{"formula": "CoSi₂ on a Si(111) substrate, with segregated Be", "xc": "r2SCAN with HSE06 band edges", "remark": "this method failed its lab check", "electron barrier [eV]": 0.70, "hole barrier [eV]": 0.42}